With r²SCAN, we obtain for YRh4B4 [P42/n] a net magnetic moment of 0.00 μB/atom. Calculations on orthorhombic Ca3Ti2O7 [Pbcn] with r²SCAN (remark: without LO-TO splitting) yield a highest zone-center phonon frequency of 817 cm-1. As measured, TiO2 (phase not stated) has a refractive index of 2.9 (at 488 nm, 298 K) and a size of the birefringence of 0.287 (single crystal). Calculations on monoclinic titania [C2/m] with B3LYP, of the electrons alone, at long wavelengths yield a refractive index of 2.002 and a birefringence of 0.562. Calculations on La2Th3O9 [I-4m2] with HSE yield a volume of 15.9 Å³/atom.